Within PBEsol on r2SCAN geometries, Be diffusing by the vacancy mechanism in ScAl (space group Pm-3m) (Al-site substitutional–vacancy pair, vacancy also on the Al site) (remark: not checked against measurements; the whole cell distorts, so it may depend on the cell's size; an upper bound; activation energies built on it missed their lab check) is found to have a migration energy for three-dimensional diffusion of 2.61 eV and a peak energy of the highest impurity–vacancy exchange step, measured from the most strongly bound impurity–vacancy pair of 2.48 eV.
Pd diffusing by the vacancy mechanism in trinickel silicide (space group Pm-3m) (Ni-site substitutional–vacancy pair, vacancy also on the Ni site) was studied in PBEsol on r2SCAN geometries (remark: not checked against measurements; an upper bound; activation energies built on it missed their lab check), where its migration energy for three-dimensional diffusion equals 1.25 eV and its peak energy of the highest impurity–vacancy exchange step, measured from the most strongly bound impurity–vacancy pair equals 0.89 eV.
Within RPBE on r2SCAN geometries, interstitial Sn (Sn<sub>i</sub>) diffusion in hafnium diboride (space group P6/mmm) (remark: not checked against measurements) is found to have a barrier to migration parallel to the (001) plane of 3.05 eV, an upper-bound activation energy for migration in three dimensions of 6.08 eV, an energy of the true interstitial relative to the lowest-energy configuration, in which it occupies a host site of 5.29 eV and an E<sub>m</sub> for the direct interstitial mechanism, solute never residing on a host site of 0.91 eV.
diffusion of the pair of substitutional Ru and a vacancy on Ni sites in bulk CsCl-type NiAl was studied in RPBE (remark: not checked against measurements), where its migration energy equals 3.14 eV.
diffusion of the pair of substitutional Sn and a vacancy on Cu sites in bulk θ-CuAl2 was studied in DFT (r2SCAN) (remark: not checked against measurements; the defect's lowest form includes an antisite, and might come apart; a path might leave an antisite behind), where its migration energy equals 1.33 eV.
Within optB86b-vdW on r2SCAN geometries, interstitial Pt (Pt<sub>i</sub>) diffusion in ditungsten carbide (space group P-31m) (remark: not checked against measurements) is found to have a barrier to migration parallel to the (001) plane of 1.59 eV, a migration energy for three-dimensional diffusion of 2.69 eV and a solution energy at the highest saddle point, relative to bulk Pt of 5.92 eV.
Hf diffusing by the vacancy mechanism in iridium oxide (space group P4<sub>2</sub>/mnm) (Ir-site substitutional–vacancy pair, vacancy also on the Ir site) was studied in DFT (r2SCAN) (remark: not checked against measurements; a structure wasn't relaxed in its final electronic state; activation energies built on it missed their lab check), where its migration energy along [001] equals 4.89 eV, its upper-bound activation energy for migration in three dimensions equals 4.98 eV and its peak energy of the highest impurity–vacancy exchange step, measured from the most strongly bound impurity–vacancy pair equals 2.95 eV.
Within RPBE on r2SCAN geometries, Ca diffusing by the vacancy mechanism in ditantalum nitride (space group P-31m) (Ta-site substitutional–vacancy pair, vacancy also on the Ta site) (remark: not checked against measurements; activation energies built on it missed their lab check) is found to have a barrier to migration parallel to the (001) plane of 3.70 eV, an upper-bound activation energy for migration in three dimensions of 4.24 eV and a peak energy of the highest impurity–vacancy exchange step, measured from the most strongly bound impurity–vacancy pair of 1.96 eV.
Within RPBE, diffusion of the pair of substitutional P and a vacancy on Si sites along the (114)[1-10] symmetric tilt grain boundary in C11b WSi2 (remark: not checked against measurements) is found to have a migration energy along [1-10] of 1.25 eV, a migration energy along [22-1] of 2.42 eV, a minimum migration barrier over directions, relative to the bulk value of 0.36 eV and a migration barrier in the easiest direction minus the bulk's, plus the segregation energy of -1.18 eV.
Within optB86b-vdW on r2SCAN geometries, Os migration by the vacancy mechanism in HfN (space group Fm-3m) (on N's site, paired with a vacancy of N) (remark: not checked against measurements; activation energies built on it missed their lab check) is found to have a migration energy for three-dimensional diffusion of 3.22 eV and a peak energy of the highest impurity–vacancy exchange step, measured from the most strongly bound impurity–vacancy pair of 2.18 eV.
Interstitial vanadium diffusion in 3C-gallium phosphide (path: the lowest for long-range travel, charge 0) was studied in DFT (r2SCAN) (remark: not checked against measurements), where its migration barrier equals 0.89 eV, its migration volume (positive if pressure raises the barrier) equals 8.9 Å3, its biaxial strain sensitivity of the activation energy for migration, (001) plane, tension positive equals -56 meV/%, its min. dE_m/dε over orientations (uniaxial stress ∥ [110], tensile ε > 0) equals -44 meV/% and its largest (most positive) strain coefficient of the migration energy among orientations, under uniaxial tension along [110] equals -11 meV/%.
Within RPBE on r2SCAN geometries, interstitial Ta (Ta<sub>i</sub>) diffusion in tungsten mononitride (space group Pm-3m) (remark: not checked against measurements) is found to have a migration energy along [001] of 7.33 eV, an upper-bound activation energy for migration in three dimensions of 7.34 eV and a solution energy at the highest saddle point, relative to bulk Ta of 6.95 eV.
Within DFT (r2SCAN), interstitial Ca (Ca<sub>i</sub>) diffusion in zinc-blende indium phosphide (path: the lowest for long-range travel, charge +2) is found to have a migration barrier of 1.35 eV.
diffusion of the pair of substitutional S and a vacancy on Al sites along the coincidence interface of Al-terminated θ-CuAl2(001) with TiN(001) (1:4 lattice match, 0° rotation, strains of 0.3% and 0.3% in TiN) was studied in DFT (r2SCAN) (remark: this method missed its lab check; an idealized interface), where its migration energy along [010] equals 1.06 eV, its migration energy along [-100] equals 1.06 eV, its minimum migration barrier over directions, relative to the bulk value equals 0.16 eV and its migration barrier in the easiest direction minus the bulk's, plus the segregation energy equals -0.64 eV.
Interstitial Ag (Ag<sub>i</sub>) diffusion in tungsten (space group Pm-3n) was studied in RPBE on r2SCAN geometries (remark: not checked against measurements; activation energies built on it missed their lab check), where its migration energy for three-dimensional diffusion equals 0.44 eV.
Within DFT (r2SCAN), diffusion of the pair of substitutional Ag and a vacancy on Ru sites along the Σ3 (112)[1-10] symmetric tilt grain boundary in CsCl-type RuAl (remark: not checked against measurements) is found to have a migration energy along [1-10] of 2.53 eV.
Within hybrid DFT (HSE06), interstitial Pd (Pd<sub>i</sub>) diffusion in 3C-silicon carbide (space group F-43m) (path: the lowest for long-range travel, charge +1) (remark: not checked against measurements) is found to have a migration barrier of 1.52 eV, a migration volume (positive if pressure raises the barrier) of 0.7 Å3, a rate of change of the diffusion barrier with equibiaxial tensile strain in the (001) plane, lowest value over orientations of -65 meV/%, a dE_m/dε for in-plane biaxial strain, (001) plane (ε > 0 in tension, max. over orientations) of 64 meV/%, a min. dE_m/dε over orientations (uniaxial stress ∥ [110], tensile ε > 0) of -130 meV/% and a largest (most positive) strain coefficient of the migration energy among orientations, under uniaxial tension along [110] of 89 meV/%.
Within RPBE on r2SCAN geometries, Be diffusing by the vacancy mechanism in tantalum diboride (space group P6/mmm) (Ta-site substitutional–vacancy pair, vacancy also on the Ta site) (remark: not checked against measurements; activation energies built on it missed their lab check) is found to have a barrier to migration parallel to the (001) plane of 5.06 eV and a peak energy of the highest impurity–vacancy exchange step, measured from the most strongly bound impurity–vacancy pair of 5.06 eV.
Within RPBE on r2SCAN geometries, Na migration by the vacancy mechanism in V2N (space group P-31m) (on V's site, paired with a vacancy of V) (remark: not checked against measurements; activation energies built on it missed their lab check) is found to have a migration energy for three-dimensional diffusion of 3.12 eV and a peak energy of the highest impurity–vacancy exchange step, measured from the most strongly bound impurity–vacancy pair of 1.49 eV.
Within PBEsol on r2SCAN geometries, interstitial Co (Co<sub>i</sub>) diffusion in hafnium carbide (space group Fm-3m) (remark: not checked against measurements) is found to have a migration energy for three-dimensional diffusion of 0.80 eV and a solution energy at the highest saddle point, relative to bulk Co of 6.57 eV.
Within PBEsol on r2SCAN geometries, Ni migration by the vacancy mechanism in RhAl (space group Pm-3m) (on Al's site, paired with a vacancy of Al) (remark: not checked against measurements; activation energies built on it missed their lab check) is found to have a migration energy for three-dimensional diffusion of 2.88 eV and a peak energy of the highest impurity–vacancy exchange step, measured from the most strongly bound impurity–vacancy pair of 2.88 eV.
Within PBEsol on r2SCAN geometries, interstitial W (W<sub>i</sub>) diffusion in Ti<sub>2</sub>AlC (space group P6<sub>3</sub>/mmc) (remark: not checked against measurements; a lower, disordered structure isn't counted; a lower path may be missing) is found to have a barrier to migration parallel to the (001) plane of 0.45 eV, an upper-bound activation energy for migration in three dimensions of 6.47 eV, a solution energy at the highest saddle point, relative to bulk W of 3.04 eV and an E<sub>m</sub> for the direct interstitial mechanism, solute never residing on a host site of 0.29 eV.
Within RPBE on r2SCAN geometries, interstitial In (In<sub>i</sub>) diffusion in diniobium nitride (space group P-31m) (remark: not checked against measurements; a lower, disordered structure isn't counted) is found to have a barrier to migration parallel to the (001) plane of 0.63 eV, a migration energy for three-dimensional diffusion of 1.79 eV, a solution energy at the highest saddle point, relative to bulk In of 9.21 eV, an energy of the true interstitial relative to the lowest-energy configuration, in which it occupies a host site of 0.08 eV and an E<sub>m</sub> for the direct interstitial mechanism, solute never residing on a host site of 0.55 eV.
Within RPBE, diffusion of the interstitial Al along the Σ5 (210)[001] symmetric tilt grain boundary in rock-salt TiN (remark: not checked against measurements; a path might leave an antisite behind) is found to have a migration energy along [1-20] of 3.67 eV, a minimum migration barrier over directions, relative to the bulk value of -1.33 eV and a migration barrier in the easiest direction minus the bulk's, plus the segregation energy of -8.02 eV.